[r2SCAN] Mg₂PdPtH₈ [C2/m]: average nearest-neighbor distance at the 12-coordinate Mg site = 2.457 Å